## Si3N4 on GaN(1-100), N atom (bonded to 4 Ga at 1.94 to 1.96 Å; 6.3 Å into the GaN from the interface) in a stack
HSE06 results
remark: one small model of the interface
IAO atomic charge of nitrogen in the electronic ground state: -0.85 e

## antipolar orthorhombic (Pbca) ZrO2 with Y on 6.25% of the cation sites, Ge on 3.12% of the cation sites and compensating vacancies on 1.56% of the O sites, stress-free, one quasi-random Zr29Y2GeO63 cell
r2SCAN+rVV10 results
remark: not checked against measurements
computed band-gap energy (counting any defect levels): 4.1 eV

## reaction Mo(CH3NCH2)(N(CH3)2)3* → Mo(N(CH3)2)3* + CH3NCH2* on Si-terminated Mo3Si(110)
RPBE//rev-vdW-DF2 results
remark: this method puts whole depositions too far uphill
ΔrE for separately adsorbed species: -1.14 eV

## a parallel bilayer of GaSe-type AlS on H-MoTe2 sliding from AbA BccB to AbA CaaC stacking, sites lettered from the bottom, anions in capitals, strained to a common lattice
optB86b-vdW results
remark: not checked against measurements
lattice constant a: 3.540 Å
change in the vacuum-to-vacuum electric potential difference, top minus bottom: -13.2 mV
2D switchable OOP polarization (half the absolute change in dipole moment per area): 0.058 pC/m

## S atom adsorbed on the surface of a freestanding 1T-SnS2 monolayer
dielectric-dependent range-separated hybrid r2SCAN results
remark: such values missed their lab check
(0/2+) CTL above the VBM: 1.19 eV
(0/2+) CTL below the CBM: 2.39 eV
ε(+2/0) vs. vacuum: -6.83 eV

## Si-I, W_i, charge +1, spin 1/2, about C3v symmetry, nucleus: Si with 4 Si at 2.35 to 2.36 Å, 6.09 Å from the atom with the most spin, mean of 6 alike
PBEsol on HSE06 geometries results
remark: sensitive to the k-mesh; the isotropic part lacks core polarization
isotropic part of the ²⁹Si hyperfine tensor: -3.25 MHz
²⁹Si anisotropic HFCC A_aniso (A∥ = A_iso + 2A_aniso): -0.69 MHz

## B in place of one Si atom 4.5 Å below the Si-terminated hexagonal MoSi2(10-11) surface
BEEF-vdW on rescaled rev-vdW-DF2 geometries results
remark: the same calculation in rev-vdW-DF2 missed its lab check on pure metals
E_subst for B replacing Si, with μ(B) = E(BH3, gas) − (3/2)E(H2, gas) and μ(Si) = E(solid Si) per atom: 0.56 eV

## amorphous Ga2O3 (a-Ga2O3), Ga atom (bonded to 4 O; 3.09 Å from the defect) at interstitial H (charge +1; as a hydroxyl; nearest metals Ga at 2.4 Å, Ga at 2.5 Å, Ga at 2.7 Å, Ga at 3.1 Å and Ga at 3.3 Å)
r2SCAN results
remark: such values missed their lab check; a learned potential made the glass; includes a lasting rearrangement of the glass
C_Q(⁷¹Ga): 29.0 MHz
asymmetry parameter of the nuclear quadrupole interaction: 0.39

## dissociation of SiH2N(C(CH3)(NCH(CH3)2))(CH(CH3)2)* into iPr-amd* and SiH2* on the Cu(111) surface, iPr-amd: N,N'-diisopropylacetamidinate
RPBE//rev-vdW-DF2 results
remark: not checked against measurements
ΔrE for separately adsorbed species: 0.67 eV

## amorphous In-Ga mixed oxide with a molar In-to-Ga ratio of 1:5, O atom (neighbours Ga at 1.85 Å (which has 4 O), Ga at 1.92 Å (4 O), Ga at 1.95 Å (4 O); 3.16 Å from the defect) at an O vacancy (charge +1; the missing O was bonded to 1 In and 2 Ga; nearest metals Ga at 1.9 Å, In at 2.2 Å, Ga at 2.4 Å, Ga at 3.4 Å and Ga at 3.7 Å)
r2SCAN results
remark: not checked against measurements; a learned potential made the glass; this form is never the stable one in HSE06
one-third of the trace of the ¹⁷O hyperfine tensor: -47.5 MHz
smallest-magnitude principal value of the ¹⁷O hyperfine tensor: -41.1 MHz
¹⁷O hyperfine coupling Ayy (intermediate-magnitude principal value): -41.3 MHz
largest-magnitude principal value of the ¹⁷O hyperfine tensor: -60.2 MHz

## TiC [Fm-3m], Ru_Ti, rich conditions defined by equilibrium with the elemental solids or by vacancy formation energies falling to zero, other intermetallic or compound phases disregarded
optB86b-vdW on r2SCAN geometries results
remark: not checked against measurements
E_sol(Ru), Ti-rich, μ_Ru = E_bulk(Ru): 2.14 eV
E_sol(Ru), C-rich, μ_Ru = E_bulk(Ru): 1.28 eV

## OH-terminated α-cristobalite SiO2(101) bearing 4.9 single Si–OH groups per square nanometer, O atom (in C12H29HfO4; bonded to C and Hf; one of 3 alike) of reacted Hf(OiPr)4 (turned into C12H29HfO4 (with H from the slab, on O)), coverage 0.61 × 10¹⁴ cm⁻²
HSE06 ΔSCF on r2SCAN+rVV10 geometries results
remark: not checked against measurements; other products may be lower
core-level O 1s binding-energy shift (relative to O bonded to C and Hf in gaseous Hf(OiPr)4): -0.37 eV